First-principles data

Task: estimate the r2SCAN+rVV10 result for Ru₄NbTaSc₂Si₄ (space group Pm) (remark: doubtful: it includes the strain energy of another functional's geometry).
Answer: ΔH_mix relative to ScTaRu₂Si₂ (Pmn21) and ScNbRu₂Si₂ (Pmn21) -0.189 meV/atom